1. gaseous GaCl(PH3), name: chloro(phosphine)gallium: ωB97M-V//ωB97X-D3(BJ) cation energy change on optimisation from the neutral molecule's geometry -0.81 eV, energy of the relaxed anion relative to the anion at the neutral geometry -0.13 eV
2. amorphous SiO2 surface with 1.4 free OH/nm², etch step (*O)3Si(OH) + HF(g) → (*O)3SiF + H2O(g) (HF replacing OH), Si site, reactant r(Si-O) = 1.62, 1.64, 1.64, 1.66 Å, rupture of the 1.62 Å bond, A_cell = 1.45 nm²: HSE06-D3(BJ)//r2SCAN+rVV10 (remark: not checked against measurements; one patch of a glass that a learned potential made; one site of one small amorphous model; other bonds change too; the surface is metastable, as it has a lower form) net energy change from isolated reactants to isolated products -0.38 eV, reaction energy from separated reactants to adsorbed products -0.68 eV, desorption energy of the gas-phase product 0.30 eV